beta-carborundum, W at the Si position, neutral, 2 unpaired electrons | DFT-r2SCAN | W displacement from the ideal lattice site: 0.00 angstrom